r²SCAN+rVV10 with HSE06 band edges run on interface between Nb(110) and HfO2(001) (tetragonal zirconia type) finished: electron barrier = 1.68 eV
r²SCAN with HSE06 band edges run on Mn5Ge3/SiGe(110) interface finished: electron barrier = 0.729 eV, hole barrier = 0.306 eV
r²SCAN with hybrid band edges run on a-Zr0.8Ga0.2O1.63N0.18 on a 4H-SiC substrate (remark: a learned potential made the glass; this method failed a lab check: barrier for electrons) finished: electron barrier = 0.441 eV
r²SCAN+rVV10 with HSE06 band edges run on Ti(0001)/Ba4Sb2O(001) Schottky contact (remark: this method failed a lab check: a barrier's change between two metals on one substrate) finished: electron barrier = -0.000222 eV, hole barrier = 0.956 eV
r²SCAN+rVV10 with HSE06 band edges run on PtSe2(0001)/YScO3(110) Schottky contact (remark: this method failed a lab check: a barrier's change between two metals on one substrate) finished: electron barrier = 5.01 eV, hole barrier = 1.29 eV
r²SCAN with HSE06 band edges run on Pd2Ge/InAs(100) interface (remark: this method failed a lab check: a barrier's change between two contacts on one III–V crystal; this method failed a lab check: a barrier's change between two nitrides or other such compounds on Si or Ge) finished: electron barrier = -0.420 eV, hole barrier = 0.669 eV
r²SCAN+rVV10 with HSE06 band edges run on MoSi2(110)/BiO2(111) Schottky contact (remark: this method failed a lab check: a barrier's change between two metals on one substrate) finished: electron barrier = 0.151 eV, hole barrier = 2.16 eV
r²SCAN+rVV10 with HSE06 band edges run on TiSi2(111) (Fddd)/Sr2TiO4(001) Schottky contact (remark: this method failed a lab check: a barrier's change between two metals on one substrate) finished: electron barrier = 0.244 eV, hole barrier = 3.29 eV